Simulation summary

Within PBEsol, cubic lanthanum aluminate is found to have a lattice parameter a of 3.776 Å, a crystallographic density D_x of 6.599 g/cm³, a mean NN distance of 2.044 Å, a minimum first-shell distance around O of 1.888 Å and a longest O bond length in the first coordination shell of 1.888 Å. In the lab, it shows a = 3.78 Å (perovskite). In the lab, LaAlO3 (pseudocubic perovskite, R-3c) shows a density of 6.51 g/cm³ (single crystal, 298 K).
AlBN2 in P3m1 ([0001] axis strained by +2.4%, remaining dimensions unchanged) was studied in PBEsol, where its strain energy E_s equals 9.118 meV atom⁻¹ and its stress along the uniaxial loading direction (positive for tension) equals 14.72 GPa.
Within PET-MAD-S 1.6 (machine-learned potential), Li3WCl6 in Fm-3m is found to have a lowest zone-centre optic mode frequency (negative when imaginary) of -195.5 cm-1.
Within LDA, CoNiSnSi in P4mm (lattice fixed to that of CoNiGeSi) (remark: doubtful) is found to have a D(E) averaged from about 0.2 eV below to about 0.2 eV above E_F of 0.447 states/eV per atom.
Within PBE+D3(BJ), Al2Se2Te in R3m is found to have a D(E) averaged from about 0.2 eV below to about 0.2 eV above E_F of 0.211 states/eV per atom.
Within PBEsol, wurtzite lithium fluoride in P6_3mc (+2% (0001) biaxial strain, out-of-plane dimension fixed) is found to have a lowest zone-centre optic mode frequency (negative when imaginary) of 153.5 cm-1, a ⟨ε_∞⟩ of 1.890, an orientationally averaged refractive index in the long-wavelength limit of 1.375 and a birefringence (n_e − n_o) of 0.005. In experiments on unstrained LiF (Fm-3m), the electronic permittivity is 1.936 (at 589 nm, at sodium D line, not extrapolated to infinite wavelength) and the refractive index is 1.392 (single crystal, visible).
Ti4GaAl3 in Cmmm was studied in PET-OMAD-S (machine-learned potential), where its formation energy from the elements equals -0.4 eV/atom.
Within PBE, Na4B2O5 in C2/c (under biaxial strain of -1% in the (100) plane) is found to have a lowest zone-centre optic mode frequency (negative when imaginary) of 81.16 cm-1, a ⟨ε_∞⟩ of 2.444 and an orientationally averaged refractive index in the long-wavelength limit of 1.563.
wurtzite magnesium telluride in P6_3mc (under biaxial strain of -1% in the (0001) plane) was studied in PBEsol, where its CBM effective mass equals 0.17 mₑ.
MgCdS2 in R-3m (-1.6% strain applied along the [11-20] axis) was studied in SevenNet-l3i5 (machine-learned potential), where its strain energy E_s equals 1.457 meV atom⁻¹ and its stress along the uniaxial loading direction (positive for tension) equals -1.508 GPa.
Within PBE, Li2TaNbO6 in R-3 (under biaxial strain of +2.4% in the (0001) plane) is found to have an ε_⊥ (normal to the (0001) plane) of -1.626 %.
CoNiGe2 in Pmn2_1 was studied in MACE-MPA-0 (machine-learned potential), where its V/N equals 13 Å3/atom.
TaNbCr3Mn in R3m was studied in PBE, where its formation energy from the elements equals -0.1 eV/atom.
Mo2CoNiP2 in P-62m (external pressure of 6 GPa) was studied in PBE, where its D(E) averaged from about 0.4 eV below to about 0.4 eV above E_F equals 0.616 states/eV per atom.
Al4PAs2Sb in Pmm2 (+0.8% uniaxial strain along [100]) was studied in PBE, where its strain energy E_s equals 0.471 meV atom⁻¹ and its stress along the uniaxial loading direction (positive for tension) equals 0.789 GPa.
Within PET-OMAD-S (machine-learned potential), PdPtGeSi in Pm (under biaxial strain of +2% in the (001) plane) is found to have a V/N of 16 Å3/atom.
Within PBEsol, cubic strontium fluoride (+1.6% (110) biaxial strain, out-of-plane dimension fixed) is found to have a mean NN distance of 2.515 Å, a minimum first-shell distance around F of 2.515 Å and a longest F bond length in the first coordination shell of 2.533 Å.
Within PBEsol, ZnCNi3 in Pm-3m (+2% biaxial strain in the (001) plane) is found to have a V/N of 11 Å3/atom.
LiMn2S4 in Fd-3m (-2.25% strain applied along the [110] axis) was studied in PBE (remark: doubtful), where its D(E) averaged from about 0.4 eV below to about 0.4 eV above E_F equals 0.481 states/eV per atom and its electron spin polarization in an energy window around E_F equals -68.39 %.
Within PBE, SrP2 in I4/mmm (remark: without LO-TO splitting) is found to have a top zone-centre optical mode of 584 cm-1.
Within rSCAN, ferroelectric orthorhombic hafnium oxide (remark: doubtful: it includes the strain energy of another functional's geometry) is found to have a total energy with respect to the P21/c structure of 21.87 meV atom⁻¹.
Within WC, RuNiGe2 in P4/mmm is found to have a V/N of 13 Å3/atom.
Ti4PtPd3Si8 in Pm was studied in PET-MAD-S 1.6 (machine-learned potential), where its compression modulus equals 132 GPa.
Within PBEsol, ScIn2GaO6 in R3 (remark: doubtful: it includes the strain energy of another functional's geometry) is found to have a formation energy from the elements of -2.2 eV/atom.